Computed values

formula; space group; system; theory; remark; result
1T-VSe₂; P3̄m1; Sb atom occupying a Se lattice site, 1 of 18 replaced; HISS; -; "net spin magnetisation per cell 11.62 μ_B; largest on-site spin moment 1.842 μ_B"
tetragonal Zn₂Cd₃Mg₃S₈; P4̄; neutral vacancy on the Zn sublattice (site 1 of 2), 32 atoms per supercell; WC; -; "net spin magnetisation per cell 1.96 μ_B; largest on-site spin moment 0.422 μ_B"
Pb2SeTe; I41/amd; neutral Pb vacancy, 32-atom cell; r2SCAN+rVV10; doubtful: the moment doesn't fit the electron count, so bands are partly filled on this k-mesh; "net spin magnetisation per cell 0.812 μ_B; largest on-site spin moment 0.157 μ_B"
CaTlI3; -; Pb substituting for Tl in a sheet, 1 in 6; r2SCAN+rVV10; -; "net spin magnetisation per cell 1 μ_B; largest on-site spin moment 0.452 μ_B"
tetragonal Al₆Ni₃Co₂Rh; P4mm; Pd atom occupying a Rh lattice site, 1 of 4 replaced; DFT-r2SCAN; doubtful; net spin magnetisation per cell 4.318 μ_B
orthorhombic SnHfO₄; Pmmm; Bi atom occupying a Hf lattice site (site 2 of 2), 1 of 4 replaced; WC; doubtful; "net spin magnetisation per cell 0.118 μ_B; largest on-site spin moment 0.015 μ_B"
monoclinic Ga₂In₅P₂As₅; Cm; Pb atom occupying an In lattice site (site 1 of 5), 1 of 20 replaced; mBEEF; doubtful; "net spin magnetisation per cell 0.333 μ_B; largest on-site spin moment 0.040 μ_B"
trigonal SrSiV₂O₈; P3̄; neutral interstitial Cu atom, 36 atoms per supercell; vdW-DF-C09; -; "net spin magnetisation per cell 1 μ_B; largest on-site spin moment 0.253 μ_B"